DFT results

Ca2BiGaO6 in P21/c; HSE06; computed bandgap 2.75 eV
ordered MgGeAs1.5P0.5 in C2; r2SCAN; computed bandgap 1.46 eV
nickel tellurite in Pnma; HSE06; computed bandgap 3.80 eV
Sc5O6 in C2/m; r2SCAN+rVV10; computed bandgap 0.00 eV
HgCd4O5 in I4/m; HSE06; computed bandgap 0.00 eV
CaZn2As2 in P-3m1; HSE06+D3; computed bandgap 1.28 eV
Nd2BiN in P4/nmm; r2SCAN+rVV10 (remark: 4f levels left out); computed bandgap 0.00 eV
AgZnB4C16N16 in C2/m; HSE06; computed bandgap 3.04 eV
Bi2TeO6 in Cmce; HSE06; computed bandgap 2.84 eV
defect chalcopyrite zinc gallium telluride in I-4; an optimally tuned hybrid with spin-orbit coupling; computed bandgap 1.70 eV [observed: band gap 1.35 eV (defect chalcopyrite, 298 K)]
K2Cu2ThTe4 in C2/m; DD-r2SCANH with spin-orbit coupling; computed bandgap 1.25 eV
InAs2Se6 in C2/c; HSE06; computed bandgap 0.00 eV